Computed values

We ran PBE on the palladium (100) surface with successive layers of MgO, NiO and MgO at +1.5% strain and found that its work function is 3.34 eV, its ordering energy is 162 meV, its film's stress is -13.4 N/m and its work of separation is 0.884 J/m².